N2S3O in Cc, no. 9 was studied in the Bethe-Salpeter equation (on r2SCAN's bands), where its exciton singlet–triplet splitting equals 1020.6 meV and its BSE binding energy of the lowest singlet exciton equals 1.812 eV.
tetragonal CsReO4 in I41/amd, no. 141 was studied in the Bethe-Salpeter equation (on r2SCAN's bands), where its exciton singlet–triplet splitting equals 590.7 meV, its BSE binding energy of the lowest singlet exciton equals 3.184 eV, its first bright exciton energy above S1 equals 386 meV and its energy spacing from the lowest singlet exciton (S1) to the first nondark one equals 386 meV.
NOF in P212121, no. 19 was studied in the Bethe-Salpeter equation (on r2SCAN's bands), where its exciton singlet–triplet splitting equals 923.0 meV, its BSE binding energy of the lowest singlet exciton equals 5.010 eV and its first bright exciton energy above S1 equals 3020 meV.
AlPS4 in I222, no. 23 was studied in the Bethe-Salpeter equation (on r2SCAN's bands), where its exciton singlet–triplet splitting equals 314.9 meV and its BSE binding energy of the lowest singlet exciton equals 1.003 eV.